We ran GGA-PBEsol on beta-lanthanum metal and found that its compression modulus is 28 GPa. Experimentally, it has a bulk modulus of 24.8 GPa (fcc).
We ran r2SCAN+D3(BJ) on ilmenite-type lithium metaniobate (space group R-3, no. 148) ((0001) in-plane biaxial strain of -2.4%) and found that its energy relative to the unstrained structure is 13.93 meV per atom and its mean in-plane stress (negative in compression) is -8.682 GPa.
When Pd3Bi2AlBr2 (space group I-4m2) is calculated with PBE+D3(BJ), the calculated energy band gap is 0.00 eV.
When Co5 Mn2 Pt3 (space group P3m1, no. 156) is calculated with PET-OMat-S (machine-learned potential), the compression modulus is 179 GPa.